Computed values

## La6Ni4N6SbP3 (space group Amm2)
hybrid DFT (HSE06) results
density of states within about 0.4 eV of the Fermi level: 0.228 states/eV per atom
energy of mixing from La3Ni2N3P2 and La3Ni2N3Sb2 in the I4/mmm structure: 13.44 meV/atom

## Sn2GeSi9 (space group Pmm2), neutral vacancy on the Ge sublattice (V_Ge), 48-atom cell
DFT (r2SCAN) results
remark: doubtful: a label or description may not fit the structure that was computed
mean outward shift of the defect site's first shell of neighbours: -0.637 Å
largest shift of a host atom: 2.360 Å